- clinoenstatite-type magnesium metagermanate, +1.5% uniaxial strain along [001]: GGA-PBE hole mass (harmonic mean over directions) 2.148 m_e, energy relative to the unstrained cell 1.421 meV/atom, uniaxial stress, positive in tension 2.931 GPa